Simulation summary

We ran DD-RSH-CAM on Sr_Si in zinc blende GeSi (remark: not converged with the cell's size; a charge may not be stable; unreliable, as a larger cell changes the relaxation energy greatly) and found that its mean phonon energy (hole capture at charge -1) is 21 meV.